Calculated properties

Compound; Symmetry; System; Method; Remark; Result
tetragonal (P42/nmc) ZrO2 with Si on 6.25% of the cation sites; -; clamped to the polar phase's (111) plane at -2% biaxial strain, in its own lowest orientation, one quasi-random Zr30Si2O64 cell; r²SCAN+rVV10; -; "volumetric mass density 5.933 g/cm^3; effective IR-active phonon frequency 163 cm-1"
YB2C2; P4/mbm; at the r2SCAN equilibrium geometry; LAK; -; "(ρ₀λ)_a, constant mean free path 15.2 ×10⁻¹⁶ Ω m²; resistivity–mean free path product for transport along c, constant-λ approximation 14.3 ×10⁻¹⁶ Ω m²; resistivity times electron mean free path (same λ for all states, from the directional mean of the conductivity) 14.9 ×10⁻¹⁶ Ω m²"
the reaction AlH3* + CuI* → AlH3I* + Cu* on Al-terminated θ-CuAl2(001); -; -; harmonic transition-state theory on rev-vdW-DF2; "this method missed its lab check on barriers; the surface itself rearranges"; log10 of the reverse rate constant in s⁻¹ at 300 °C, per site at unit coverages 9.2
Sc- and Ta-codoped o-ZrO2 (Pca2₁), Sc at 3.12% and Ta at 3.12% of the cation sublattice; -; unstressed, one Zr30ScTaO64 SQS, uniform polarization inversion, polar → tetragonal → reversed polar; r²SCAN; "the same calculation in r2SCAN+rVV10 missed its lab check; real films switch at far lower fields"; "intrinsic Ec from the steepest slope of the path (forward) 10.2 MV/cm; Ec (intrinsic, max. path slope, backward) 10.6 MV/cm"